Computed values

compound & space group & case & method & remark & result & measured \\
\hline
Lu2LaYB16 & Pm & - & GGA-PBEsol & - & N(E) within ~0.4 eV of E$_F$ 0.116 states/eV per atom; energy of mixing ΔE$_{mix}$ (reference states: LuLaB$_8$ and LuYB$_8$, both in space group Pmc21) 1.842 meV per atom & - \\
cubic strontium titanium oxide & Pm$\bar{3}$m & $\mathrm{Sr_{Ti}}^{×}$, 35-atom host supercell & GGA-PBE & - & mean outward relaxation of the nearest neighbours around the defect 0.240 Å; maximum displacement of a host atom from its unrelaxed position 0.464 Å & - \\
O$_4$PtRh & Cmmm & (010) face, t$_{film}$ = 6.4 Å & GGA-PBEsol & - & N(E) within ~0.2 eV of E$_F$ 0.655 states/eV per atom & - \\
α-tin(II) selenide & Pnma & freestanding sheet, 3-layer-thick film & rVV10 & - & ⟨d$_{NN}$⟩ 2.790 Å; out-of-plane distance between the outermost atoms 14.80 Å; average interlayer spacing 5.935 Å & - \\
fluorite-type strontium dichloride & - & (110) face, t$_{film}$ = 22.0 Å & GGA-PBEsol & - & specific surface energy 0.30 J m-2 & - \\
Ge$_4$S$_2$SeTe & - & $\mathrm{Ge_{Te}}^{×}$ in a sheet, 32-atom host supercell & WC & - & work function φ 4.46 eV & - \\
Y6I5Cl & - & sheet & GGA-PBEsol & doubtful: the cell and its end members may not have kept one structure & mixing energy relative to isostructural YCl and YI sheets -0.117 meV per atom & - \\
antifluorite dilithium sulfide & Fm$\bar{3}$m & (110) face, t$_{film}$ = 4.0 Å & r2SCAN meta-GGA & - & specific surface energy 0.56 J m-2 & - \\
NaCdP & P63mc & neutral Na vacancy, 24-atom cell, from the pure elements & MACE-MPA-0 (machine-learned potential) & - & defect formation energy 1.31 eV & - \\
As2Se3 & C2/m & sheet, 2 layers & HSE06@PBE & - & ionization potential 5.44 eV & - \\
ilmenite-type CoMnO$_3$ & - & - & GGA-PBE & not the ground state & net spin moment 1.20 Bohr magnetons per atom & saturation moment per atom = 0.14 μB (ilmenite, approximate, per formula unit) \\
Na$_2$Te (disodium telluride) & Fm$\bar{3}$m & $\mathrm{Na_{i}}^{×}$, 24-atom host supercell & GGA-PBEsol & doubtful & total spin magnetic moment of the cell 0.185 Bohr magnetons; maximum spin magnetic moment on a single atom 0.010 Bohr magnetons & - \\